formula; space group; theory; remark; result
Ba4Co; Pm-3m; MS-B86bl; -; average DOS within approximately ±0.2 eV of the Fermi level 1.188 states/eV per atom
Nb2O9Pb3Ti; P-3m1; MACE-MPA-0 (machine-learned potential); -; average volume per atom 13.5 A^3/atom
CrH6LiRb2; P-3m1; MS2; -; net spin moment 0.30 μB per atom
SbTa5; Cmmm; SevenNet-l3i5 (machine-learned potential); doubtful: it relaxed to a cell whose proportions differ from the given one's by over 8%; bulk modulus K 191 GPa